Simulation summary

Q: What does MACE-MPA-0 (machine-learned potential) give for a neutral Ba vacancy in BaPdBiSb (space group P21/m) (32-atom cell, from the pure elements)?
A: The E_form is 3.2 eV.

Q: What does PBEsol give for the In_{Ga} defect in Y-Co-Ga compound YCoGa (space group P31m, #157) (1 in 9) (remark: doubtful: the cells may differ in a second way, such as a distortion that only some of them made, so their differences needn't come from the stated change)?
A: The substitutional energy is 0.5 eV.